compound	theory	work of interfacial separation [J/m2]	d<sub>min</sub> (film–substrate) [Å]	work function of ScSb minus that of Ti<sub>2</sub>GaN [eV]
ScSb(100) (Fm-3m)/Ti<sub>2</sub>GaN(10-11) (P6<sub>3</sub>/mmc) interface	r2SCAN+rVV10	1.66	2.62	0.33